Computed values

HISS gives La3GdCd12 in #187 (remark: doubtful: it includes the strain energy of another functional's geometry) a ΔE_mix vs. P63/mmc GdCd3 and P63/mmc LaCd3 of 5.267 meV per atom.
HSE06 hybrid DFT predicts that Sc2VAsO8 in #119 has a polycrystalline shear modulus in the Voigt-Reuss-Hill approximation of 63.19 GPa, a Young's modulus (Voigt–Reuss–Hill average) of 167.8 GPa, a ΔE_mix vs. I41/amd ScVO4 and I41/amd ScAsO4 of 1.085 meV per atom, a Hill-averaged Poisson ratio of 0.327, a longitudinal sound velocity vl (polycrystalline) of 7.771 km/s and a transverse elastic wave velocity in the polycrystal of 3.937 km/s.
r²SCAN+D3(BJ)-ATM gives a vanadium atom occupying a niobium lattice site in LiNbTe2 in #194 (1 of 8 replaced) a substitutional energy of 0.83 eV.
DFT (PBEsol) predicts that a neutral vacant iron site (VFe) (site 1 of 3) in Fe4Ir2GaGe in #115 (periodic cell with 32 atoms) has an average outward breathing displacement of the defect's nearest neighbours of 0.012 Å and a maximum displacement of a host atom from its unrelaxed position of 0.066 Å.